DFT results

formula, symmetry, functional, copper 3d occupation number per atom, E_F-referenced center of mass of the occupied Cu 3d partial DOS [eV], tin 5s occupation number per atom, E_F-referenced center of mass of the occupied Sn 5s partial DOS [eV], tin 5p occupation number per atom, E_F-referenced center of mass of the occupied Sn 5p partial DOS [eV]
Cu5Sn, C2/m, DFT-r2SCAN, 9.8, -3.23, 1.5, -8.27, 3.4, -4.22